crystal & system & theory & remark & isotropic ²⁹Si hyperfine coupling a [MHz] & axial ²⁹Si hyperfine coupling b (A∥ = a + 2b) [MHz] \\
\hline
4H-SiC & As incorporated on the Si sublattice neighboring vanadium incorporated on the Si sublattice, 4H polytype, charge 0, spin 1, on the hexagonal site of Si and the quasi-cubic site of Si, about Cs symmetry, nucleus: Si with 4 C at 1.85 to 1.90 Å, 3.02 Å from the atom with the most spin, mean of 2 alike & PBEsol on HSE06 geometries & the isotropic part lacks core polarization & -23.8 & -0.83 \\
c-Si & substitutional Se neighboring interstitial Ni, charge +1, spin 1/2, about Cs symmetry, nucleus: Si with 3 Si at 2.33 to 2.35 Å and 1 Se at 2.46 Å, 4.14 Å from the atom with the most spin & r2SCAN on HSE06 geometries & probably depends on the cell's size; the isotropic part lacks core polarization & -25.9 & -11.2 \\